Computed values

* orthorhombic Ge1 Si1(100) surface in No. 51, film thickness: 7.9 Å, termination: H: DFT (PBE) (remark: doubtful: it includes the strain energy of another functional's geometry) surface energy referenced to the bulk and molecular H₂ 0.191 J/m^2